| formula | symmetry | system | method | result |
|---|---|---|---|---|
| rhombohedral Ba3LaTi4O12 | R32 | - | r2SCAN meta-GGA | D_calc 6.16 g/cc; energy relative to competing phases 5 meV atom⁻¹; crystal binding energy relative to isolated atoms 6.60 eV atom⁻¹; N(EF) 0.24 per eV per atom |
| triclinic HgI2Cl | P1 | - | HSE06 hybrid DFT | electron complexity factor (HSE06) 1.5; minimum eigenvalue of the electron effective mass tensor at the HSE06 level 0.54 m₀; maximum eigenvalue of the electron effective mass tensor at the HSE06 level 5.39 m₀; minimum vertical separation between the two lowest conduction bands near the CBM (HSE06) 0.59 eV; assured electron Fermi-surface complexity factor Nv*K* at the HSE06 level 1.4; assured conduction-band density of states effective mass at the HSE06 level 1.35 m₀ |
| monoclinic Ni12B3P | Pm | - | DFT (PBEsol) | calculated band gap Eg 0.00 eV |
| montroydite (HgO) | Pnma | (011) surface | r2SCAN+D4 | E_surf 0.42 J m-2 |
| orthorhombic Gd5Y3O12 | I2_12_12_1 | - | HSE06 hybrid DFT | calculated Eg^dir 5.33 eV; calculated band gap with SOC 5.28 eV |
| trigonal CaZn2As2 | P-3m1 | - | r2SCAN meta-GGA | K0 65 GPa |
| rhombohedral Si2AsP | R3m | - | r2SCAN+rVV10 | shear elastic modulus 30 GPa; Young's modulus E 72 GPa |
| monoclinic Mn2BeB7 | Pm | - | r2SCAN meta-GGA | calculated band gap Eg 0.00 eV |
| tetragonal LiBSe2 | I-42d | temperature: 300, grain: 20, mass of: Li, mass: 2.0 | Boltzmann equation in r2SCAN+rVV10, with Li's mass set to 2 | r2SCAN Boltzmann-transport lattice thermal conductivity κ_lat at 300 K, averaged over x, y and z, with the mass of one element artificially changed 11.72 W/mK; r2SCAN Boltzmann-transport lattice thermal conductivity κl along the best-conducting direction at 300 K after mass substitution on one element 12.84 W/mK; lattice thermal conductivity along the least conductive direction at 300 K (BTE, r2SCAN, one element's atomic mass modified) 11.15 W/mK; ratio of maximum to minimum directional lattice thermal conductivity at 300 K from the Boltzmann transport equation with r2SCAN and an altered atomic mass for one element 1.15; orientationally averaged lattice thermal conductivity κl at 300 K with monoisotopic elements and mass substitution on one species (Peierls–Boltzmann equation, r2SCAN) 12.41 W/mK; average phonon linewidth-to-frequency ratio at 300 K from the r2SCAN Boltzmann transport equation with the mass of one element modified 1.10 % |
| rhombohedral Pd3B2 | R-3c | - | r2SCAN meta-GGA | magnetic moment per atom 0.00 μB/atom |
| TlErSe2 | R-3m | - | a thermal average over PBEsol's bands (fitted to HSE06's) | electron conductivity effective mass (HSE06) 0.870 m₀ |
| Mo2IrB6 | Cmcm | - | r2SCAN meta-GGA | atomic volume 9.3 Å3/atom |